{"compound": "4H-silicon carbide", "system": "Ga_Si-H_i, quasi-cubic Si site, spin moment 1 μB in charge state -1 and 0 μB in charge state -2", "method": "HSE06 + one-dimensional multiphonon theory", "remark": "one charge is never the lowest (negative U); the pair isn't bound at some charges; from an extrapolated curve; other routes probably dominate; such values missed their lab check badly, and real capture can be far faster", "σp(T = 300 K) for direct multiphonon capture of a hole at a defect of charge -2 [cm²]": 1.1e-17, "σp(T = 150 K) for direct multiphonon capture of a hole at a defect of charge -2 [cm²]": 1.6e-17, "σp(T = 450 K) for direct multiphonon capture of a hole at a defect of charge -2 [cm²]": 1.2e-17, "direct multiphonon rate coefficient for hole capture at T = 300 K into the defect with initial charge q = -2 [cm³/s]": 9.8e-11, "local Arrhenius activation energy of the cross-section for capturing a hole at charge -2, near 300 K [eV]": 0.00}
{"compound": "ZB gallium arsenide", "system": "Rh_Ga, total magnetization (μB): 2 for q = 0, 3 for q = -1", "method": "HSE06 + one-dimensional multiphonon theory", "remark": "the spin is unsure; the carrier changes its orbital on the way; from an extrapolated curve; other routes probably dominate; such values missed their lab check badly, and real capture can be far faster", "σp(T = 300 K) for direct multiphonon capture of a hole at a defect of charge -1 [cm²]": 1.2e-19, "σp(T = 150 K) for direct multiphonon capture of a hole at a defect of charge -1 [cm²]": 3e-22, "σp(T = 450 K) for direct multiphonon capture of a hole at a defect of charge -1 [cm²]": 3.7e-18, "direct multiphonon rate coefficient for hole capture at T = 300 K into the defect with initial charge q = -1 [cm³/s]": 1.9e-12, "local Arrhenius activation energy of the cross-section for capturing a hole at charge -1, near 300 K [eV]": 0.23}